First-principles data

We ran PBEsol, quasi-harmonic to first order on hexagonal Sn2CoZr6 in P-62m, #189 and found that its mean linear thermal expansivity at 300 K calculated with the PBEsol functional is 8.5 ppm/K, its mean linear CTE (300–1000 K, PBEsol) is 8.9 ppm/K and its thermodynamic Gruneisen parameter γ_th from PBEsol at T = 300 K is 1.52.
When CrB-type niobium monoboride in Cmcm, #63 is calculated with PBEsol, quasi-harmonic to first order, the mean linear thermal expansivity at 300 K calculated with the PBEsol functional is 4.9 ppm/K, the mean linear CTE (300–1000 K, PBEsol) is 6.1 ppm/K and the thermodynamic Gruneisen parameter γ_th from PBEsol at T = 300 K is 1.47. Measurements on NbB (Cmcm) find a linear thermal expansion coefficient of 12.9 10⁻⁶/K (300 to 1300 K).
When orthorhombic BaB2C4 in Ama2, #40 is calculated with PBEsol, quasi-harmonic to first order, the mean linear thermal expansivity at 300 K calculated with the PBEsol functional is 3.9 ppm/K, the mean linear CTE (300–1000 K, PBEsol) is 5.4 ppm/K, the thermodynamic Gruneisen parameter γ_th from PBEsol at T = 300 K is 0.76 and the PBEsol temperature derivative of pressure at constant volume at 300 K is 1.15 MPa/K.
We ran PBEsol, quasi-harmonic to first order on cubic palladium triphosphide in Im-3, #204 and found that its mean linear thermal expansivity at 300 K calculated with the PBEsol functional is 7.9 ppm/K, its mean linear CTE (300–1000 K, PBEsol) is 8.9 ppm/K, its thermodynamic Gruneisen parameter γ_th from PBEsol at T = 300 K is 1.33 and its PBEsol temperature derivative of pressure at constant volume at 300 K is 2.87 MPa/K.
We ran PBEsol, quasi-harmonic to first order on orthorhombic Re2PrB2 in Fddd, #70 and found that its mean linear thermal expansivity at 300 K calculated with the PBEsol functional is 5.0 ppm/K, its mean linear CTE (300–1000 K, PBEsol) is 6.0 ppm/K and its thermodynamic Gruneisen parameter γ_th from PBEsol at T = 300 K is 1.29.
When wurtzite beryllia in P63mc, #186 is calculated with PBEsol, quasi-harmonic to first order, the mean linear thermal expansivity at 300 K calculated with the PBEsol functional is 4.9 ppm/K, the mean linear CTE (300–1000 K, PBEsol) is 8.2 ppm/K and the thermodynamic Gruneisen parameter γ_th from PBEsol at T = 300 K is 0.97. Measurements on it find a linear thermal expansion coefficient of 9 10⁻⁶/K (mean value) and a Grüneisen parameter of 1.27 (bromellite, 298 K).
When rhombohedral Zr2BN in R-3m, #166 is calculated with PBEsol, quasi-harmonic to first order, the mean linear thermal expansivity at 300 K calculated with the PBEsol functional is 5.7 ppm/K, the mean linear CTE (300–1000 K, PBEsol) is 6.9 ppm/K and the thermodynamic Gruneisen parameter γ_th from PBEsol at T = 300 K is 1.40.
When tetragonal SnAu2Y2 in P42/mnm, #136 is calculated with PBEsol, quasi-harmonic to first order, the mean linear thermal expansivity at 300 K calculated with the PBEsol functional is 14.8 ppm/K, the mean linear CTE (300–1000 K, PBEsol) is 15.1 ppm/K, the thermodynamic Gruneisen parameter γ_th from PBEsol at T = 300 K is 2.18 and the PBEsol temperature derivative of pressure at constant volume at 300 K is 3.94 MPa/K.
When orthorhombic SnNb2Sb3 in Fmm2, #42 is calculated with PBEsol, quasi-harmonic to first order, the mean linear thermal expansivity at 300 K calculated with the PBEsol functional is 9.5 ppm/K, the mean linear CTE (300–1000 K, PBEsol) is 10.0 ppm/K, the thermodynamic Gruneisen parameter γ_th from PBEsol at T = 300 K is 1.80 and the PBEsol temperature derivative of pressure at constant volume at 300 K is 3.36 MPa/K.
When orthorhombic Zn2Pr in Imma, #74 is calculated with PBEsol, quasi-harmonic to first order, the mean linear thermal expansivity at 300 K calculated with the PBEsol functional is 18.1 ppm/K, the thermodynamic Gruneisen parameter γ_th from PBEsol at T = 300 K is 1.66 and the PBEsol temperature derivative of pressure at constant volume at 300 K is 3.28 MPa/K.
When trigonal Zn2Ir3Ge in P-3m1, #164 is calculated with PBEsol, quasi-harmonic to first order, the mean linear thermal expansivity at 300 K calculated with the PBEsol functional is 9.9 ppm/K, the mean linear CTE (300–1000 K, PBEsol) is 10.3 ppm/K, the thermodynamic Gruneisen parameter γ_th from PBEsol at T = 300 K is 2.47 and the PBEsol temperature derivative of pressure at constant volume at 300 K is 7.21 MPa/K.
When rhombohedral Zn17Tm2 in R-3m, #166 is calculated with PBEsol, quasi-harmonic to first order, the mean linear thermal expansivity at 300 K calculated with the PBEsol functional is 18.9 ppm/K, the thermodynamic Gruneisen parameter γ_th from PBEsol at T = 300 K is 2.05 and the PBEsol temperature derivative of pressure at constant volume at 300 K is 5.44 MPa/K.
When rhombohedral Ir4Rh5Ti in R-3m, #166 is calculated with PBEsol, quasi-harmonic to first order, the mean linear thermal expansivity at 300 K calculated with the PBEsol functional is 7.2 ppm/K, the mean linear CTE (300–1000 K, PBEsol) is 7.7 ppm/K, the thermodynamic Gruneisen parameter γ_th from PBEsol at T = 300 K is 2.31 and the PBEsol temperature derivative of pressure at constant volume at 300 K is 6.71 MPa/K.
We ran PBEsol, quasi-harmonic to first order on hexagonal barium disilicide in P63/mmc, #194 and found that its mean linear thermal expansivity at 300 K calculated with the PBEsol functional is 11.5 ppm/K, its mean linear CTE (300–1000 K, PBEsol) is 12.3 ppm/K, its thermodynamic Gruneisen parameter γ_th from PBEsol at T = 300 K is 1.25 and its PBEsol temperature derivative of pressure at constant volume at 300 K is 1.95 MPa/K. As measured, BaSi2 (Pnma) has a linear thermal expansion coefficient of 8.2 10⁻⁶/K (293 to 923 K).
When tetragonal AlY2Ge2 in P4/mbm, #127 is calculated with PBEsol, quasi-harmonic to first order, the mean linear thermal expansivity at 300 K calculated with the PBEsol functional is 14.9 ppm/K, the mean linear CTE (300–1000 K, PBEsol) is 15.9 ppm/K, the thermodynamic Gruneisen parameter γ_th from PBEsol at T = 300 K is 1.88 and the PBEsol temperature derivative of pressure at constant volume at 300 K is 3.61 MPa/K.
When cubic Pb7Rh3 in Im-3m, #229 is calculated with PBEsol, quasi-harmonic to first order, the mean linear thermal expansivity at 300 K calculated with the PBEsol functional is 15.2 ppm/K, the mean linear CTE (300–1000 K, PBEsol) is 15.6 ppm/K, the thermodynamic Gruneisen parameter γ_th from PBEsol at T = 300 K is 2.21 and the PBEsol temperature derivative of pressure at constant volume at 300 K is 3.94 MPa/K.
When YB2C2 in P4/mbm is calculated with PBEsol, quasi-harmonic to first order, the mean linear thermal expansivity at 300 K calculated with the PBEsol functional is 6.1 ppm/K, the mean linear CTE (300–1000 K, PBEsol) is 7.7 ppm/K, the thermodynamic Gruneisen parameter γ_th from PBEsol at T = 300 K is 1.21, the PBEsol temperature derivative of pressure at constant volume at 300 K is 2.88 MPa/K, the a-axis thermal expansion coefficient at 300 K (PBEsol) is 1.5 ppm/K and the PBEsol linear thermal expansion coefficient along the b axis at 300 K is 1.5 ppm/K.
We ran PBEsol, quasi-harmonic to first order on hexagonal SnZr7 in P-6m2, #187 and found that its mean linear thermal expansivity at 300 K calculated with the PBEsol functional is 7.9 ppm/K, its mean linear CTE (300–1000 K, PBEsol) is 8.4 ppm/K, its thermodynamic Gruneisen parameter γ_th from PBEsol at T = 300 K is 1.30 and its PBEsol temperature derivative of pressure at constant volume at 300 K is 2.42 MPa/K.
We ran PBEsol, quasi-harmonic to first order on tetragonal InAgCuHo in P4/nmm, #129 and found that its mean linear thermal expansivity at 300 K calculated with the PBEsol functional is 16.4 ppm/K, its mean linear CTE (300–1000 K, PBEsol) is 16.8 ppm/K, its thermodynamic Gruneisen parameter γ_th from PBEsol at T = 300 K is 2.13 and its PBEsol temperature derivative of pressure at constant volume at 300 K is 4.66 MPa/K.
We ran PBEsol, quasi-harmonic to first order on Hf5CuSb3 in P63/mcm and found that its mean linear thermal expansivity at 300 K calculated with the PBEsol functional is 9.7 ppm/K, its mean linear CTE (300–1000 K, PBEsol) is 10.1 ppm/K, its thermodynamic Gruneisen parameter γ_th from PBEsol at T = 300 K is 1.88 and its PBEsol temperature derivative of pressure at constant volume at 300 K is 3.88 MPa/K.
When hexagonal NbTaBaO6 in P63, #173 is calculated with PBEsol, quasi-harmonic to first order, the mean linear thermal expansivity at 300 K calculated with the PBEsol functional is 4.7 ppm/K, the mean linear CTE (300–1000 K, PBEsol) is 5.7 ppm/K, the thermodynamic Gruneisen parameter γ_th from PBEsol at T = 300 K is 0.55 and the PBEsol temperature derivative of pressure at constant volume at 300 K is 1.13 MPa/K.
We ran PBEsol, quasi-harmonic to first order on tetragonal Be3Ru2 in P4/mbm, #127 and found that its mean linear thermal expansivity at 300 K calculated with the PBEsol functional is 7.7 ppm/K, its mean linear CTE (300–1000 K, PBEsol) is 9.4 ppm/K, its thermodynamic Gruneisen parameter γ_th from PBEsol at T = 300 K is 1.62 and its PBEsol temperature derivative of pressure at constant volume at 300 K is 5.03 MPa/K.
When rhombohedral Be2Mo6C7 in R3m, #160 is calculated with PBEsol, quasi-harmonic to first order, the mean linear thermal expansivity at 300 K calculated with the PBEsol functional is 4.2 ppm/K, the mean linear CTE (300–1000 K, PBEsol) is 5.8 ppm/K, the thermodynamic Gruneisen parameter γ_th from PBEsol at T = 300 K is 1.48 and the PBEsol temperature derivative of pressure at constant volume at 300 K is 4.18 MPa/K.
We ran PBEsol, quasi-harmonic to first order on tetragonal W3HfN in P4/nmm, #129 and found that its mean linear thermal expansivity at 300 K calculated with the PBEsol functional is 5.1 ppm/K, its mean linear CTE (300–1000 K, PBEsol) is 5.6 ppm/K, its thermodynamic Gruneisen parameter γ_th from PBEsol at T = 300 K is 1.75 and its PBEsol temperature derivative of pressure at constant volume at 300 K is 4.58 MPa/K.